First-principles data

| crystal | space group | system | method | remark | result |
|---|---|---|---|---|---|
| cubic InC | Fm-3m | - | DFT-r2SCAN | - | elastic constant C44 59.07 GPa; ν_VRH 0.304; vL (polycrystal) 5.457 km s⁻¹; vt (polycrystal) 2.897 km s⁻¹; Debye temperature derived from elastic moduli 402.0 K |
| Mg2SnBr6 | - | 2D sheet, +0.8% biaxial strain in its plane | DFT-PBEsol | - | computed lowest direct bandgap 3.134 eV |
| BiF3 | Pnma | -4.5% biaxial strain in the (001) plane, other dimensions held | DFT-PBE | doubtful | average electron effective mass 1.44 m0 |
| trigonal NbSiC2 | P3m1 | - | PET-OMAD-S (machine-learned potential) | without LO-TO splitting | highest optical phonon frequency at Γ 816 cm^-1 |